Simulation summary

a-Al2O3 (7.2 OH/nm²), Sn atom (bonded to 4 Cl, and to O of the surface) of intact adsorbed SnCl4, θ = 0.90 nm⁻² / PBEsol ΔSCF on r2SCAN+rVV10 geometries (remark: its lab check passed, but had no case like this; one small patch, and a learned potential made the glass; the surface is metastable, as it has a lower form; its calibration, in a metal, may not carry over) / core-level Sn 3d5/2 binding energy (from the vacuum level of the adsorbate-free surface, calibrated to one measured line): 492.27 eV
gaseous tetraethyltin (SnEt4), Sn atom (bonded to 4 C), isolated molecule / RPBE ΔSCF on r2SCAN+rVV10 geometries (remark: its calibration, in a metal, may not carry over) / core-level Sn 3d5/2 binding energy (from the vacuum level, calibrated to one measured line): 490.67 eV
gaseous bis(1-dimethylamino-2-methyl-2-propoxo)tin (Sn(dmamp)2), Sn atom (bonded to 2 O and 2 N), molecule in vacuo / RPBE ΔSCF on r2SCAN+rVV10 geometries (remark: its calibration, in a metal, may not carry over) / core-level Sn 3d5/2 binding energy (from the vacuum level, calibrated to one measured line): 490.51 eV
gaseous tin tetrabromide (SnBr4), Sn atom (bonded to 4 Br), molecule in vacuo / PBEsol ΔSCF on r2SCAN+rVV10 geometries (remark: its calibration, in a metal, may not carry over) / core-level Sn 3d5/2 binding energy (from the vacuum level, calibrated to one measured line): 494.25 eV
clean NiAl(110), Sn atom (in ClSn; bonded to Cl, and to Ni of the surface) of reacted SnCl4 (split into Cl3Sn (on Al and Ni) and Cl (on Al and Ni)), θ = 1.08 nm⁻² / r2SCAN ΔSCF on r2SCAN+rVV10 geometries (remark: its lab check passed, but had no case like this; its calibration, in a metal, may not carry over; other products may be lower) / core-level Sn 3d5/2 binding energy (from the Fermi level, calibrated to one measured line): 485.68 eV
a-InGaZnO4 (6.9 OH/nm²), Sn atom (in C8H25N4Sn; bonded to 4 N, and to O of the surface) of reacted Sn(NMe2)4 (turned into C8H25N4Sn (with H from the slab, on Ga and O)), θ = 0.86 nm⁻² / PBEsol ΔSCF on r2SCAN+rVV10 geometries (remark: its lab check passed, but had no case like this; one small patch, and a learned potential made the glass; the surface is metastable, as it has a lower form; its calibration, in a metal, may not carry over; other products may be lower) / core-level Sn 3d5/2 binding energy (from the vacuum level of the adsorbate-free surface, calibrated to one measured line): 491.63 eV
clean Ir(111), Sn atom (in Cl3Sn; bonded to 3 Cl, and to Ir of the surface) of reacted SnCl4 (split into Cl3Sn (on Ir) and Cl (on Ir)), θ = 0.98 nm⁻² / RPBE ΔSCF on r2SCAN+rVV10 geometries (remark: its lab check passed, but had no case like this; its calibration, in a metal, may not carry over; other products may be lower) / core-level Sn 3d5/2 binding energy (from the Fermi level, calibrated to one measured line): 485.37 eV
gaseous tin dichloride (SnCl2), Sn atom (bonded to 2 Cl), isolated molecule / PBEsol ΔSCF on r2SCAN+rVV10 geometries (remark: its calibration, in a metal, may not carry over) / core-level Sn 3d5/2 binding energy (from the vacuum level, calibrated to one measured line): 494.05 eV